crystal; space group; system; theory; remark; result
unpassivated ZrN(100) surface; -; "etch step *NH2 + *NH → *N + NH3(g) (NH3 forming from NH2 and a neighbouring NH; once the site has reacted with 3 HF), 1.36 nm² cell"; rev-vdW-DF2//r2SCAN+rVV10; "not checked against measurements; its electronic state is in doubt; other bonds change too; the initial surface may have a lower form"; ΔE_rxn (separated products, best site found) 0.69 eV
cubic Sc-Al compound ScAl; Pm-3m; free-standing [100] nanowire (d = 0.6 nm), 5 atoms per repeat, as Al3Sc2; r²SCAN; "magnetic here, unlike the bulk, perhaps spuriously; functionals differ widely on its moments; another spin state competes"; "maximum atomic magnetic moment 0.17 Bohr magnetons; minimum local magnetic moment (negative if antiparallel to the largest) -0.02 Bohr magnetons; net total of the atom-resolved magnetic moments (5-atom cell) 0.16 Bohr magnetons"
GaAlAs2 (P-4m2) with Mg on 3.12% of the Al sites (3.4×10²⁰ cm⁻³); -; ordered alloy, periodic array of neutral dopants, at the undoped r2SCAN lattice, no spin-orbit coupling; r²SCAN; not checked against measurements; free-hole count per dopant 1
am-Ga2O3; -; "Ga atom (bonded to 4 O; to 5 O without the defect; 2.47 Å from the defect) at an O vacancy (charge +2; the missing O was bonded to 4 Ga; nearest metals Ga at 2.1 Å, Ga at 2.2 Å, Ga at 2.3 Å, Ga at 2.5 Å and Ga at 3.4 Å)"; LAK on r2SCAN geometries; "such values missed their lab check; a learned potential made the glass"; NQCC C_Q for Ga-71 -22.3 MHz
amorphous indium gallium zinc oxide (In:Ga:Zn = 4:1:1 in atomic ratio) with interstitial oxygen; -; mean over sites; HSE06 (relaxed in HSE06); "a learned potential made the glass; not checked against measurements; it may sooner change its charge at most sites; a lower hop is often missed"; lowest single-hop barrier (charge -2, the spare oxide ion moves on) 0.97 eV
α-AlF3; R-3c; interstitial Ag; DD-RSH-CAM; "a lower state may be missing; the carriers may be the host's own; a charge may not be stable; a further charge may be stable; this method missed its lab check"; highest stable charge state 3 e
InAs (F-43m) with P on 3.12% of the As sites (5.6×10²⁰ cm⁻³); -; periodic array of neutral dopants, at the undoped r2SCAN+rVV10 lattice, no spin-orbit coupling; LAK on r2SCAN geometries; not checked against measurements; "VBM shift upon doping, with host-core alignment -0.012 eV; valence-band-edge spectral weight after doping 100 %; P contribution to the valence band maximum 1.9 %; dopant-induced CB edge shift (host-core reference) -0.002 eV; Bloch character retained by the conduction band edge 100 %; phosphorus character of the conduction band edge 1.5 %"
otherwise clean Ge(001) surface in its 2×1 reconstruction under +1.5% in-plane strain; -; "reaction GeH3* → GeH2* + H* (decomposition of an adsorbed fragment; the group's H moves to a surface Ge atom that is two bonds from its site, and its Ge atom bonds to a surface Ge atom that is two bonds from its site) at the two atoms of one dimer (Ge-GeH3 and Ge-H), 2.64 nm² cell"; RPBE//r2SCAN+rVV10; not checked against measurements; reaction energy to the product, at the best site found -0.12 eV
wet-etch step in which aqueous H2O2 breaks the Sc-O bond of the Sc2O3 cluster model Sc(OH)F(H2O)-OSc(OH)2(H2O) while keeping its own O-O bond; -; 3 further explicit waters, etchant at 1 mol/L, a path on which the metal first binds the new group; LC-ωPBE-D3(BJ)/SMD//B3LYP-D4; "this method missed its lab check; includes the metal's uptake of water; the metal may hold too few waters; forms with a further bridge, which can be much lower, were left out"; "ΔG of the reactant complex vs. separated reactants (25 °C) -66.3 kJ/mol; ΔG_TS1 relative to the sum of the isolated reactants (Sc–O bond making, T = 25 °C) -43.2 kJ/mol; free energy of intermediate 1 (bond not yet cleaved, new ligand other than water bound to the metal) at 25 °C with respect to the separated reactants -74.5 kJ/mol; second-intermediate free energy referenced to the free reactants (bond not yet broken, entering group other than water bonded to the metal, 25 °C) -74.5 kJ/mol; Gibbs free energy change from the isolated reactants to transition state 3 (scandium–oxygen bond scission) at 25 °C -36.9 kJ/mol; product-complex free energy at 25 °C, referenced to the free reactants -58.2 kJ/mol"
N2O* → N2* + O* on Ru(0001) precovered with 5.9 Cl/nm²; -; 1.02 nm² cell; optB88-vdW//rev-vdW-DF2; "the same calculation in rev-vdW-DF2 missed its lab check on clean surfaces' barriers; the saddle is mainly another motion than the bond's breaking"; "forward activation barrier from the adsorbed reactant 0.73 eV; transition-state energy relative to the separately adsorbed products 3.75 eV; E_TS − E(gas-phase reactant) -0.05 eV; ΔE_TS relative to the clean surface (gas-phase reference for both) 1.12 eV"
amorphous InGaZnO4 of low density (5.53 g/cm³); -; "O atom (bonded to 2 In and 2 Zn; 2.74 Å from the defect) at an O vacancy holding one H (charge -1; as H on metal; the missing O was bonded to 3 In and 1 Zn; nearest metals Zn at 2.1 Å, In at 2.3 Å, In at 2.5 Å, In at 2.5 Å and In at 2.8 Å)"; r²SCAN; "such values missed their lab check; a learned potential made the glass; it may ionize in a larger cell; metals trap two of the electrons, and in HSE06 such forms are almost never as stable as charge +1; the sign means little, as η is near 1"; "oxygen-17 quadrupolar coupling C_Q 1.22 MHz; quadrupole asymmetry parameter η 0.94"
B1 magnesium oxide; -; Fe_{Mg}, charge 0, spin 2, about C2h symmetry, nucleus: Mg with 6 O at 2.09 to 2.10 Å, 4.22 Å from the atom with the most spin, mean of 2 alike; PBEsol on HSE06 geometries; the isotropic part lacks core polarization; "²⁵Mg isotropic hyperfine coupling constant -0.65 MHz; anisotropic ²⁵Mg hyperfine coupling constant b (A∥ = a + 2b) -0.11 MHz"
m-hafnium oxide; -; (C_{O} + Ta_{Hf}) complex, charge +3, on the O site with 3 Hf at 2.04 to 2.14 Å, atom: Ta with 6 O at 1.96 to 2.29 Å and 1 C at 2.03 Å, part of the defect; r2SCAN ΔSCF; "such values missed their lab check, which had only other elements; the frozen core may make Ta's shifts 10 to 20% too large"; "Ta 4f binding energy minus that of tantalum substituting for hafnium in charge state +1 -0.36 eV; initial-state Ta 4f binding-energy shift with respect to the Ta_Hf defect with charge +1 -0.33 eV; final-state screening term in ΔE_B(Ta 4f) relative to Ta_Hf(q = +1) -0.03 eV"
bixbyite yttrium oxide; -; (Hf_{Y} + H_{i}) complex, charge +1, spin 1/2, on the Y site with 6 O at a mean 2.28 Å, about C1 symmetry, nucleus: O with 4 Y at 2.26 to 2.33 Å and 1 H at 2.48 Å, 2.48 Å from the atom with the most spin; HSE06; this charge is never the stable one; "¹⁷O A-tensor eigenvalue of smallest magnitude -4.48 MHz; oxygen-17 hyperfine interaction tensor eigenvalue with the middle absolute value -4.59 MHz; principal component of A(¹⁷O) with the largest absolute value -32.9 MHz; A_iso^core(¹⁷O) 7.89 MHz"
AlN(10-10) with one OH on each top Al and one H on each top N; -; etch step *NH + HF(g) → F (on 1 Al) + *NH-H (HF splitting its H-F bond), 0.93 nm² cell; r2SCAN+rVV10; "not checked against measurements; the surface is metastable, as it has a lower form"; "E(TS) − E(adsorbed state) 1.81 eV; ΔE_TS (relative to the separated reactants) 1.02 eV; transition-state energy relative to the final state, E_TS − E_FS 0.20 eV"
monoclinic BiSbTe3; P2/m; P_{i}, an ordered alloy, in the growth that favours it most, with chemical potentials relative to the elements of 0 eV for P; r2SCAN+rVV10 with HSE06 band edges; "an unsure finite-size correction; a lower state may be missing; not checked against measurements"; energy of defect formation with the Fermi level at the gap centre 1.95 eV
rutile germanium dioxide; P42/mnm; Mg_{i}, charge +2; r²SCAN; -; "d(Mg–O) for the 2 closest O atoms 1.84 angstrom; k_stretch(Mg–O) for the 2 nearest O atoms 14.5 eV/Å²; Mg–O distance (3rd to 6th nearest O atoms) 2.03 angstrom; spring constant for stretching between magnesium and the 3rd to 6th closest oxygen atoms 3.4 eV/Å²"
thermal ALD of Rh on Rh(111) from RhF6, then N2H4; -; doses: 10 Pa for 2 s then 100 Pa for 10 s, with 5 s purges; a mean-field microkinetic model on optB88-vdW//rev-vdW-DF2 (worse than guessing on published processes); "this model missed its lab check; saturation is unsure, as dense layers rebuild the surface; the window has gaps; near this end, the outcome rests on a by-product's vapour pressure, which is very unsure; near this end, the cycles swing, perhaps falsely, and their mean is taken"; bottom of the ALD process temperature window, scan of 50–400 °C 125 °C
bare α-MoO3(010); -; ligand transfer O* + POCl3 → O-POCl2* + Cl*, which hands Cl to a top Mo atom (originally bonded to 6 O), 1.29 nm² cell; HSE06-D3(BJ)//r2SCAN+rVV10; "not checked against measurements; the slab may be too thin"; "E(TS) − E(adsorbed state) 2.37 eV; ΔE_TS (relative to the separated reactants) 1.82 eV; transition-state energy relative to the final state, E_TS − E_FS 1.64 eV; overall barrier (largest rise from any state to a later one) 2.37 eV"
the Σ3 (111)[1-10] symmetric tilt grain boundary in CsCl-type RuAl; -; pulled along its normal at 0 K with the lateral lattice held, 28-site bicrystal 4.2 Å across at its narrowest with boundaries 12 Å apart, 450 eV cutoff, strain counted from the clean bicrystal's length, tension positive; r²SCAN; -; "normal stress σ_n (ε = 0%) 0.1 GPa; normal stress σ_n (ε = 3%) 9.4 GPa; normal stress σ_n (ε = 6%) 16.6 GPa; normal stress σ_n (ε = 9%) 22.1 GPa; normal stress σ_n (ε = 12%) 26.1 GPa; normal stress σ_n (ε = 15%) 28.3 GPa"
β-Si3N4(0001) with 6.0 NH2/nm² and 6.0 NH/nm²; -; "band of the wag of NH2 bonded to Ru and Si (mixed with the twist of NH2 bonded to Ru and Si; one mode per cell) at the reacting site after the step Ru(chd)(CO)3 → Ru(chd)(CO)2* + CO (chd = 1,3-cyclohexadiene), 1.5 nm² cell"; rev-vdW-DF2; "such values missed their lab check in r2SCAN+rVV10; the product may have lower forms"; harm. freq. 947 cm^-1
corundum (alumina); -; (Ga_{Al} + Zr_{Al}) complex, in its lowest form at each charge; DD-r2SCAN; not checked against measurements; "minimum principal component of the elastic dipole tensor, charge state -1, Fermi level at the valence band maximum (positive for expansion) 24.1 eV; elastic dipole tensor, middle principal component, q = -1, E_F at VBM, positive if the defect expands the lattice 44.4 eV; maximum principal elastic dipole, charge -1, E_F − E_VBM = 0 (positive for expansion) 44.4 eV"
cubic gold; Fm-3m; Au_i at the 1/2⟨110⟩ 60° dislocation, Burgers vector 1/2⟨110⟩, line along ⟨110⟩, glide plane (111), one defect per 8.7 Å of line; RPBE on PBEsol geometries; "the same calculation in r2SCAN missed its lab check in other metals; may not be converged with the cell's size"; segregation energy to the dislocation, sign chosen so that positive means attraction 1.84 eV
interstitial H in amorphous In-Ga-Sn oxide (In:Ga:Sn = 4:1:1); -; 155-atom sample no. 2; HISS; "a learned potential made the glass; not checked against measurements"; "(+1/-1) transition level below the conduction band minimum (most stable site for each charge state, hydride only for charge -1) -0.76 eV; CTL (+1/-1) depth from the CBM, most stable site at each charge -0.18 eV"
fluorinated wurtzite ZnO(10-10), with 11.9 F per nm²; -; "Cl atom (in AlCl2; bonded to Al; Cl-Al 2.16 Å) of reacted AlCl3 (split into AlCl2 (on F and O) and Cl (on Zn)), coverage 0.75 per nm²"; HSE06 ΔSCF on r2SCAN+rVV10 geometries; "its lab check passed, but had no case like this; the surface is metastable, as it has a lower form; other products may be lower"; binding energy E_b of the chlorine 2p3/2 level with respect to the vacuum level of the surface without adsorbates (calibrated to one measured line) 205.65 eV
amorphous In-Ga-Zn oxide (In:Ga:Zn = 1:3:6); -; "O atom (bonded to 1 Ga and 3 Zn; 3.82 Å from the defect) at an O vacancy (charge +2; the missing O was bonded to 4 Zn; nearest metals Zn at 2.1 Å, Zn at 2.6 Å, Zn at 2.8 Å, Zn at 2.9 Å and Ga at 3.5 Å)"; HSE06 on r2SCAN geometries; "such values missed their lab check; a learned potential made the glass"; oxygen-17 quadrupolar coupling C_Q -1.78 MHz
α-cristobalite SiO2(101) slab bearing 4.9 single silanols (≡Si-OH) per square nanometer of surface; -; band of the Si-O stretch of OH bonded to Ga and Si (one mode per cell) at the reacting site before the step Ga-O-H* + HfCl4 → Ga-O-HfCl3* + HCl (earlier: GaMe3 binds at O-H and loses Me as CH4, then H2O replaces the grafted group's Me with OH, releasing CH4 (twice)), 1.6 nm² cell; rev-vdW-DF2; -; bond length averaged over the stretching bonds 1.697 angstrom
otherwise H-passivated Ge(001)-2×1 surface; -; reaction Br* + H* → HBr(g) (recombinative desorption) at neighbouring atoms of two dimers in one row (Ge-Br and Sn-H), 2.56 nm² cell; rev-vdW-DF2//r2SCAN+rVV10; "r2SCAN+rVV10 missed its lab check on barriers; the saddle may be that of another motion"; "ΔE‡ 1.38 eV; E_b,rev referenced to the adsorbed products 0.02 eV; E_a,overall incl. desorption (largest energy increase from any state to a later one) 1.70 eV"
initially bare WO3(001) (monoclinic phase), 0.9 O/nm² exchanged, 2 Cl in for every O out; -; removal of one surface atom as WO2Cl2(g), 1.08 nm² cell; r2SCAN+rVV10; "not checked against measurements; an upper bound"; lowest removal energy found among the sites, with any ligands supplied by the surface 4.14 eV
HfSiO4; I41/amd; Zn on Hf's site, net spin 0 μB at charge 0 and 1 μB at charge -1, in a metastable form at charge -1; DD-r2SCAN + one-dimensional multiphonon theory with HSE06 coupling; "a lower electronic state was found; one charge is never the lowest (negative U); one vibration describes it poorly; other routes probably dominate; such values missed their lab check badly, and real capture can be far faster"; direct nonradiative multiphonon hole capture cross section at T = 300 K, initial charge state -1 1.7e-19 cm²
hydroxylated rutile SnO2(110), with 4.7 terminal OH and 4.7 bridging OH per nm², after replacing 4.7 OH per nm² by Br; -; 1.29 nm² cell; rev-vdW-DF2//r2SCAN+rVV10; sensitive to the slab's thickness; change in vacuum level on surface modification, aligned to the potential in the slab interior 0.03 eV
the reactant complex of the gas-phase protolysis ScCl3 + CH3CH2OH → Sc(CH3CH2O)Cl2 + HCl; -; singlet; ωB97X-D3(BJ); -; "r(H–Cl) for the bond made in the reaction 2.99 angstrom; Mayer bond order of the new H–Cl bond made by the reaction 0.00"